Computed values

HSE06+D3(BJ) run on GeSiN2O in Cm (remark: doubtful: it includes the strain energy of another functional's geometry) finished: energy relative to the P21 order = 1.123 meV/atom